DFT-PBEsol predicts that B2 Ba1 Ir3 (#191) has a density of states N(E) averaged over approximately EF ± 0.2 eV of 0.201 states/eV per atom.
optB88-vdW gives ordered Sn0.5Ge0.5 (#129) an E_form of 0.24 eV atom⁻¹.
DFT-r2SCAN gives Co2 Ni1 P6 Si3 (#5) (-2.4% equibiaxial strain in (010)) a wavenumber of the lowest-lying optical phonon at the Brillouin zone centre (negative if imaginary) of 70.47 cm⁻¹.
TPSSh predicts that HfTiGe2O8 (I-4) (at 4 GPa) has a calculated energy gap of 3.77 eV.